DFT results

We ran DFT-PBEsol on ordered CuGa0.5Al0.5O2 (P-3m1) and found that its bulk modulus B_0 is 174 GPa.

We ran mBEEF on MgAsP (Pna21) and found that its conduction-band effective mass is 0.52 mₑ.

We ran MEAM (force field) on CrFe2Ni9 (P4/mmm) and found that its G_H is 85.19 GPa, its Hill Young's modulus E_H is 221.5 GPa, its elastic constant C11 is 265.8 GPa, its elastic constant C12 is 142.4 GPa, its elastic constant C13 is 147.2 GPa and its elastic constant C33 is 258.2 GPa.

When Ca2Co2Cu (Immm) (spins up-up-down) is calculated with HSE12s, the calculated E_gap is 0.00 eV.

When Sr5Ag (P4/mmm) is calculated with r²SCAN+D3(BJ)-ATM, the density of electronic states g(E) within roughly 0.2 eV on either side of the Fermi level is 1.047 states/eV per atom.

When ScSiS3 (P-31m) is calculated with HSE06+D3, the elastic constant C33 is 21.13 GPa, the elastic constant C44 is 3.18 GPa and the Poisson's ratio from the Hill-averaged bulk and shear moduli is 0.256.

When C8H4N2Se2 (P21/c) (on the lattice of C8H4N2S2) is calculated with HSE06+D3, the calculated E_gap is 3.64 eV.

When IrBiS (P213) is calculated with r²SCAN+D3(BJ)+SOC, the hole effective mass (harmonic mean over directions) is 0.385 mₑ.